* Mg3CdTe4 (P-43m), Al-on-Mg substitution (AlMg), an ordered alloy: r²SCAN+rVV10 (remark: this charge state isn't settled) Bader charge of the Al atom in charge state +1 2.03 e, Bader charge of the Al atom in charge state -1 0.69 e
* (01-12) face of α-AlF3 after addition of one AlF3 formula unit, added Al atom (originally bonded to 5 F) carrying 1 tfac (the surface has 1 F fewer; tfac = trifluoroacetylacetonate), 1.92 nm² cell: r²SCAN+rVV10 (remark: a state may be metastable) Bader atomic charge of Al 2.63 e, net Bader charge of all ligands -0.84 e, displacement of the Al atom away from the surface 0.74 angstrom, shortest bond length between the Al atom and the surface 1.78 angstrom, number of unbroken bonds between the Al atom and the surface 2